DFT results

DFT (r2SCAN) predicts that Al1 Ga1 N2 (Cm, monoclinic) (+2.25% uniaxial strain parallel to [100]) has a V/N of 11.0 Å3/atom.

DFT-PBEsol gives Au4 Ca1 Sr1 Y2 Zn4 (C2/m, monoclinic) ((001) in-plane biaxial strain of +1.2%) an E_strain of 1.786 meV/atom and a mean in-plane stress (negative in compression) of 1.160 GPa.